First-principles data

* Y3La5S8 (space group R-3m, No. 166), P at the S position (next to 3 La and 3 Y), 12.5% P: HSE calculated width of the largest electronic gap close to EF 0.845 eV, calculated HOMO-LUMO energy gap ΔEHL 0.000 eV
* Ti5Re3 (space group Pmm2): SG4 calculated Eg 0.00 eV
* Ag2Ta3 (space group I4/mmm, No. 139): GGA-PBEsol lowest ω_opt(Γ) (< 0 if imaginary) 100.9 1/cm
* VMgO3 (space group Cmcm, No. 63), Mn at the Mg position, 1 in 6: HSE calculated width of the largest electronic gap close to EF 3.985 eV, calculated HOMO-LUMO energy gap ΔEHL 3.985 eV, total spin magnetic moment of the cell 11 μB, largest single-site spin moment (m_max) 4.213 μB
* Zn3Hg2S4Se(010) slab (space group Cm, No. 8), 7.9 Å film: BEEF-vdW ionization energy 6.11 eV
* Al4Ga3As7 (space group Imm2, No. 44), neutral Al-site vacancy (site 2 of 2), 28-atom cell: LAK (remark: doubtful: the moment doesn't fit the electron count, so bands are partly filled on this k-mesh) total spin magnetic moment of the cell 1.222 μB, largest single-site spin moment (m_max) 0.240 μB
* AlInB2P4 (space group Pmm2, No. 25): HISS calculated width of the largest electronic gap close to EF 1.437 eV, calculated HOMO-LUMO energy gap ΔEHL 1.437 eV
* Al2GaInHf8N4 (space group Imm2, No. 44): PET-MAD-S 1.6 (machine-learned potential) formation energy per atom -1.17 eV atom⁻¹